We ran r²SCAN on a Ga atom (with a share of the trapped electrons; neighbours O at 1.85, 1.87 and 1.92 Å; nearest metal In at 2.78 Å; 1.47 Å from the defect) at an O vacancy (charge 0; the missing O was bonded to 1 In, 1 Ga and 1 Zn; nearest metals Ga at 1.5 Å, In at 1.9 Å, Zn at 2.2 Å, Ga at 3.3 Å and Ga at 3.4 Å) in InGaZnO4 in a low-density amorphous state at 4.75 g/cm³ (remark: not checked against measurements; a learned potential made the glass; with the core hole its sign may differ) and found that its initial-state Ga 1s core-level binding energy shift relative to the Ga average in the defect-free film is -0.14 eV and its Ga 1s BE shift (initial state only, same atom, defective minus pristine) is 0.43 eV.

When a Ga atom (bonded to 4 O; 3.50 Å from the defect) at an O vacancy holding one H (charge +1; as H on metal; the missing O was bonded to 1 In, 1 Ga and 2 Zn; nearest metals Ga at 1.7 Å, Zn at 2.1 Å, Zn at 2.3 Å, In at 2.8 Å and Ga at 3.5 Å) in amorphous In-Ga-Zn-O (In:Ga:Zn = 1:3:2) is calculated with r²SCAN (remark: not checked against measurements; a learned potential made the glass; without the cell's charged background, about 0.2 eV higher per unit of positive charge; with the core hole its sign may differ), the initial-state Ga 1s core-level binding energy shift relative to the Ga average in the defect-free film is 0.38 eV and the Ga 1s BE shift (initial state only, same atom, defective minus pristine) is 0.12 eV.

We ran r²SCAN on a Ga atom (bonded to 4 O; to 5 O without the defect; 2.26 Å from the defect) at an O vacancy (charge 0; the missing O was bonded to 4 Ga; nearest metals Ga at 1.8 Å, Ga at 2.1 Å, Ga at 2.3 Å, Ga at 2.3 Å and Ga at 3.2 Å) in In-Ga-O in the amorphous phase (In:Ga at. ratio 1:2) (remark: not checked against measurements; a learned potential made the glass; with the core hole its sign may differ) and found that its initial-state Ga 1s core-level binding energy shift relative to the Ga average in the defect-free film is 0.09 eV and its Ga 1s BE shift (initial state only, same atom, defective minus pristine) is 0.38 eV.

We ran r²SCAN on a Ga atom (bonded to 5 O; 3.39 Å from the defect) at an O vacancy holding one H (charge +1; as H on metal; the missing O was bonded to 3 Ga; nearest metals Ga at 1.9 Å, Ga at 2.2 Å, Ga at 2.3 Å, Ga at 3.3 Å and Ga at 3.7 Å) in glassy Ga2O3 (remark: not checked against measurements; a learned potential made the glass; without the cell's charged background, about 0.2 eV higher per unit of positive charge; with the core hole its sign may differ) and found that its initial-state Ga 1s core-level binding energy shift relative to the Ga average in the defect-free film is 0.22 eV and its Ga 1s BE shift (initial state only, same atom, defective minus pristine) is -0.08 eV.

We ran r²SCAN on a Ga atom (bonded to 4 O; 3.60 Å from the defect) at an O vacancy (charge +2; the missing O was bonded to 1 In, 1 Ga and 1 Zn; nearest metals Zn at 2.1 Å, Ga at 2.7 Å, In at 2.9 Å, Zn at 3.4 Å and Ga at 3.5 Å) in amorphous In-Ga-Zn oxide (In:Ga:Zn = 1:2:1) (remark: not checked against measurements; a learned potential made the glass; includes a lasting rearrangement of the glass; without the cell's charged background, about 0.2 eV higher per unit of positive charge; with the core hole its sign may differ) and found that its initial-state Ga 1s core-level binding energy shift relative to the Ga average in the defect-free film is 0.12 eV and its Ga 1s BE shift (initial state only, same atom, defective minus pristine) is 0.07 eV.